| Formula | Space group | System | Theory | Boron Bader net charge at the nearest site to the fault plane [e] | Closest boron–silicon contact at the position nearest the plane of the fault [Å] | off-site shift Δr(B) at the site closest to the fault [Å] | Boron Bader net charge away from the fault (bulk-like site) [e] | Minimum B–Si distance far from the fault plane [Å] | off-center displacement of B far from the fault [Å] |
|---|---|---|---|---|---|---|---|---|---|
| SiC | P63mc | substitutional B on the C site at the (4,4) quadruple Shockley stacking fault on the (0001) plane, 4H polytype, Zhdanov numbers counted towards the Si face, charge -1 | r²SCAN (VASP) | -2.6 | 1.903 | 0.00 | -2.6 | 1.906 | 0.01 |